DFT results

Crystal & Symmetry & Method & abs(m_s) on Gd (SOC, no Pm-4f moments) [μB] \\
\hline
GdI2O2Pm & P4mm & r²SCAN+rVV10 & 6.83 \\